1. K2Fe(SO4)2·2H2O (#2): r2SCAN+U electron effective mass mn* (density of states) 26 m_0, CB effective density of states at room temperature 3.3e+21 cm⁻³, separation between the lowest conduction band and the next one of the same spin 0.09 eV, density of states effective mass of holes 28 m_0, valence band effective density of states Nv at room temperature 3.6e+21 cm⁻³, energy separation to the next valence band of the same spin 1.24 eV
2. RbSb4F13 (I4/m): r2SCAN+rVV10 electron effective mass mn* (density of states) 2.7 m_0, CB effective density of states at room temperature 1.1e+20 cm⁻³, splitting between the lowest and second-lowest conduction bands 0.29 eV, mh* 9.0 m_0, density of states effective mass of holes 9.8 m_0, valence band effective density of states Nv at room temperature 7.7e+20 cm⁻³
3. Na3PaS4 (#13): r2SCAN electron effective mass mn* (density of states) 13 m_0, CB effective density of states at room temperature 1.1e+21 cm⁻³, splitting between the lowest and second-lowest conduction bands 0.00 eV, mh* 2.7 m_0, density of states effective mass of holes 5.1 m_0, valence band effective density of states Nv at room temperature 2.9e+20 cm⁻³
4. CsZn2In2F7 (#155): r2SCAN electron effective mass mn* (density of states) 2.9 m_0, CB effective density of states at room temperature 1.3e+20 cm⁻³, splitting between the lowest and second-lowest conduction bands 1.62 eV, mh* 0.71 m_0, density of states effective mass of holes 0.78 m_0, valence band effective density of states Nv at room temperature 1.7e+19 cm⁻³
5. C9H11CdCl2NO6 (#2): r2SCAN+rVV10 electron effective mass mn* (density of states) 4.8 m_0, CB effective density of states at room temperature 2.6e+20 cm⁻³, splitting between the lowest and second-lowest conduction bands 0.08 eV, mh* 12 m_0, density of states effective mass of holes 12 m_0, valence band effective density of states Nv at room temperature 1.1e+21 cm⁻³
6. LaTeO4Cl (#12): r2SCAN electron effective mass mn* (density of states) 2.0 m_0, CB effective density of states at room temperature 7.3e+19 cm⁻³, splitting between the lowest and second-lowest conduction bands 0.22 eV, mh* 2.2 m_0, density of states effective mass of holes 9.7 m_0, valence band effective density of states Nv at room temperature 7.6e+20 cm⁻³
7. CoAuO2 (#194): r2SCAN+U electron effective mass mn* (density of states) 2.7 m_0, CB effective density of states at room temperature 1.1e+20 cm⁻³, splitting between the lowest and second-lowest conduction bands 0.65 eV, mh* 0.68 m_0, density of states effective mass of holes 3.0 m_0, valence band effective density of states Nv at room temperature 1.3e+20 cm⁻³
8. C12H14O10 (#2): r2SCAN+rVV10 electron effective mass mn* (density of states) 4.6 m_0, CB effective density of states at room temperature 2.5e+20 cm⁻³, splitting between the lowest and second-lowest conduction bands 0.00 eV, mh* 31 m_0, density of states effective mass of holes 9.2 m_0, valence band effective density of states Nv at room temperature 7.1e+20 cm⁻³
9. LaAg2F11 (#72): r2SCAN electron effective mass mn* (density of states) 10 m_0, CB effective density of states at room temperature 8.4e+20 cm⁻³, splitting between the lowest and second-lowest conduction bands 0.00 eV, mh* 5.5 m_0, density of states effective mass of holes 8.1 m_0, valence band effective density of states Nv at room temperature 5.8e+20 cm⁻³
10. Ni5O6 (C2/m): r2SCAN+U electron effective mass mn* (density of states) 1.2 m_0, CB effective density of states at room temperature 3.3e+19 cm⁻³, separation between the lowest conduction band and the next one of the same spin 1.87 eV, exchange splitting between the conduction band minima of the two spin channels 0.07 eV, mh* 1.8 m_0, density of states effective mass of holes 2.1 m_0
11. chalcopyrite-ordered In0.5Ga0.5As: r2SCAN+rVV10 electron effective mass mn* (density of states) 0.035 m_0, CB effective density of states at room temperature 1.6e+17 cm⁻³, splitting between the lowest and second-lowest conduction bands 1.09 eV, mh* 0.40 m_0, density of states effective mass of holes 1.0 m_0, valence band effective density of states Nv at room temperature 2.6e+19 cm⁻³
12. CaNb3O6 (#71): r2SCAN electron effective mass mn* (density of states) 2.5 m_0, CB effective density of states at room temperature 1e+20 cm⁻³, separation between the lowest conduction band and the next one of the same spin 0.04 eV, mh* 1.8 m_0, density of states effective mass of holes 4.0 m_0, valence band effective density of states Nv at room temperature 2e+20 cm⁻³
13. LiCuMnCl6 (P42nm): r2SCAN+U electron effective mass mn* (density of states) 4.9 m_0, CB effective density of states at room temperature 2.7e+20 cm⁻³, separation between the lowest conduction band and the next one of the same spin 0.20 eV, mh* 2.3 m_0, density of states effective mass of holes 5.7 m_0, valence band effective density of states Nv at room temperature 3.4e+20 cm⁻³
14. Nd2TiO5 (#62): r2SCAN electron effective mass mn* (density of states) 4.9 m_0, CB effective density of states at room temperature 2.7e+20 cm⁻³, splitting between the lowest and second-lowest conduction bands 0.00 eV, mh* 2.7 m_0, density of states effective mass of holes 8.0 m_0, valence band effective density of states Nv at room temperature 5.7e+20 cm⁻³
15. C10H24Br3HgN (#2): r2SCAN+rVV10 electron effective mass mn* (density of states) 1.5 m_0, CB effective density of states at room temperature 4.8e+19 cm⁻³, splitting between the lowest and second-lowest conduction bands 0.28 eV, mh* 1.9 m_0, density of states effective mass of holes 3.4 m_0, valence band effective density of states Nv at room temperature 1.6e+20 cm⁻³
16. Ca6PdO8 (#225): r2SCAN electron effective mass mn* (density of states) 2.0 m_0, CB effective density of states at room temperature 7e+19 cm⁻³, splitting between the lowest and second-lowest conduction bands 0.64 eV, mh* 2.6 m_0, density of states effective mass of holes 10 m_0, valence band effective density of states Nv at room temperature 8.2e+20 cm⁻³
17. K2B4O5(OH)4·H2O (#2): r2SCAN electron effective mass mn* (density of states) 0.61 m_0, CB effective density of states at room temperature 1.2e+19 cm⁻³, splitting between the lowest and second-lowest conduction bands 1.70 eV, mh* 37 m_0, density of states effective mass of holes 16 m_0, valence band effective density of states Nv at room temperature 1.6e+21 cm⁻³
18. RbPrIn2Br6 (#146): r2SCAN+rVV10 electron effective mass mn* (density of states) 5.9 m_0, CB effective density of states at room temperature 3.6e+20 cm⁻³, splitting between the lowest and second-lowest conduction bands 0.03 eV, mh* 3.1 m_0, density of states effective mass of holes 3.1 m_0, valence band effective density of states Nv at room temperature 1.4e+20 cm⁻³
19. CaV3O5 (P21/m): r2SCAN+U electron effective mass mn* (density of states) 7.5 m_0, CB effective density of states at room temperature 5.1e+20 cm⁻³, separation between the lowest conduction band and the next one of the same spin 0.00 eV, mh* 3.5 m_0, density of states effective mass of holes 6.7 m_0, valence band effective density of states Nv at room temperature 4.3e+20 cm⁻³
20. PrHoH2Br4 (#187): r2SCAN+rVV10 electron effective mass mn* (density of states) 6.9 m_0, CB effective density of states at room temperature 4.6e+20 cm⁻³, splitting between the lowest and second-lowest conduction bands 0.00 eV, mh* 3.0 m_0, density of states effective mass of holes 3.5 m_0, valence band effective density of states Nv at room temperature 1.6e+20 cm⁻³
21. CsAgCu2Se2 (#12): r2SCAN+rVV10 electron effective mass mn* (density of states) 1.1 m_0, CB effective density of states at room temperature 3e+19 cm⁻³, splitting between the lowest and second-lowest conduction bands 0.31 eV, mh* 0.69 m_0, density of states effective mass of holes 0.85 m_0, valence band effective density of states Nv at room temperature 2e+19 cm⁻³
22. FeH2Br5 (#11): r2SCAN+U+rVV10 electron effective mass mn* (density of states) 10 m_0, CB effective density of states at room temperature 8e+20 cm⁻³, separation between the lowest conduction band and the next one of the same spin 0.00 eV, mh* 2.8 m_0, density of states effective mass of holes 4.2 m_0, valence band effective density of states Nv at room temperature 2.2e+20 cm⁻³
23. Cs2ZrSb2 (Ibam): r2SCAN+rVV10 electron effective mass mn* (density of states) 4.2 m_0, CB effective density of states at room temperature 2.2e+20 cm⁻³, splitting between the lowest and second-lowest conduction bands 0.00 eV, mh* 0.38 m_0, density of states effective mass of holes 0.69 m_0, valence band effective density of states Nv at room temperature 1.4e+19 cm⁻³
24. PbPd(BO3)2 (R-3): r2SCAN electron effective mass mn* (density of states) 6.0 m_0, CB effective density of states at room temperature 3.7e+20 cm⁻³, splitting between the lowest and second-lowest conduction bands 0.18 eV, mh* 2.2 m_0, density of states effective mass of holes 5.7 m_0, valence band effective density of states Nv at room temperature 3.4e+20 cm⁻³
25. sodium lanthanum sulfate (#2): r2SCAN electron effective mass mn* (density of states) 45 m_0, CB effective density of states at room temperature 7.6e+21 cm⁻³, splitting between the lowest and second-lowest conduction bands 0.00 eV, mh* 6.3 m_0, density of states effective mass of holes 8.6 m_0, valence band effective density of states Nv at room temperature 6.3e+20 cm⁻³
26. C24H20Br2N2O4 (#2): r2SCAN+rVV10 electron effective mass mn* (density of states) 3.4 m_0, CB effective density of states at room temperature 1.6e+20 cm⁻³, splitting between the lowest and second-lowest conduction bands 0.08 eV, mh* 12 m_0, density of states effective mass of holes 13 m_0, valence band effective density of states Nv at room temperature 1.1e+21 cm⁻³
27. rubidium copper trichloride (#60): r2SCAN+rVV10 electron effective mass mn* (density of states) 16 m_0, CB effective density of states at room temperature 1.6e+21 cm⁻³, separation between the lowest conduction band and the next one of the same spin 0.00 eV, mh* 13 m_0, density of states effective mass of holes 11 m_0, valence band effective density of states Nv at room temperature 8.6e+20 cm⁻³
28. CsCr5S8 (#12): r2SCAN electron effective mass mn* (density of states) 3.2 m_0, CB effective density of states at room temperature 1.4e+20 cm⁻³, separation between the lowest conduction band and the next one of the same spin 0.09 eV, mh* 1.9 m_0, density of states effective mass of holes 4.2 m_0, valence band effective density of states Nv at room temperature 2.2e+20 cm⁻³
29. Ca3AgHf3F20 (#176): r2SCAN electron effective mass mn* (density of states) 3.8 m_0, CB effective density of states at room temperature 1.8e+20 cm⁻³, mh* 0.62 m_0, density of states effective mass of holes 3.4 m_0, valence band effective density of states Nv at room temperature 1.6e+20 cm⁻³, energy separation to the next valence band of the same spin 0.19 eV
30. TlScGeBr6 (P312): r2SCAN+rVV10 electron effective mass mn* (density of states) 13 m_0, CB effective density of states at room temperature 1.1e+21 cm⁻³, splitting between the lowest and second-lowest conduction bands 0.00 eV, mh* 2.0 m_0, density of states effective mass of holes 1.9 m_0, valence band effective density of states Nv at room temperature 6.7e+19 cm⁻³
31. ordered Rb0.5K0.5FeSe2 (#5): r2SCAN+rVV10 electron effective mass mn* (density of states) 4.4 m_0, CB effective density of states at room temperature 2.3e+20 cm⁻³, separation between the lowest conduction band and the next one of the same spin 0.03 eV, exchange splitting between the conduction band minima of the two spin channels 0.00 eV, mh* 1.1 m_0, density of states effective mass of holes 1.5 m_0
32. WICl3 (#15): r2SCAN+U+rVV10 electron effective mass mn* (density of states) 6.9 m_0, CB effective density of states at room temperature 4.6e+20 cm⁻³, separation between the lowest conduction band and the next one of the same spin 0.02 eV, mh* 6.3 m_0, density of states effective mass of holes 4.6 m_0, valence band effective density of states Nv at room temperature 2.5e+20 cm⁻³